DFT results

## Co2Pt2Ni3 (space group R-3m, #166)
r2SCAN results
heat of formation: 0.0 eV/atom

## SnHg3Se4 (space group I-42m), +1% uniaxial strain along [100]
PBEsol results
cell volume per atom: 31 Å3/atom